r²SCAN predicts that LiSiON (Pca2$_1$) has a barrier height for polarisation switching, upper bound of 185 meV/atom, an upper bound on the polar well depth of 185 meV/atom and an upper bound on the theoretical polarization switching field of 56.9 MV/cm. r²SCAN predicts that β-Li$_3$PO$_4$ (Pmn2$_1$) has a barrier height for polarisation switching, upper bound of 111 meV/atom, an upper bound on the polar well depth of 111 meV/atom and an energy difference ΔE (non-polar reference minus polar structure) of 111 meV/atom.